When a C atom (in C16H41N4Nb; bonded to 2 H, N and C; C-N 1.46 Å, C-C 1.53 Å; one of 5 alike) of reacted Nb(NtBu)(NEt2)3 (turned into C16H41N4Nb (with H2 from the slab, on O)) on α-cristobalite SiO$_{2}$(101) surface with 4.9 single silanol groups per nm² (θ = 0.61 nm⁻²) is calculated with r²SCAN ΔSCF on r²SCAN+rVV10 geometries (remark: not checked against measurements; other products may be lower), the core-level C 1s binding-energy shift (relative to C bonded to 2 H, N and C in gaseous Nb(NtBu)(NEt2)3) is 0.76 eV, the initial-state part of the C 1s shift (relative to C bonded to 2 H, N and C in gaseous Nb(NtBu)(NEt2)3) is 1.31 eV and the final-state (screening) part of the C 1s shift (relative to C bonded to 2 H, N and C in gaseous Nb(NtBu)(NEt2)3) is -0.55 eV.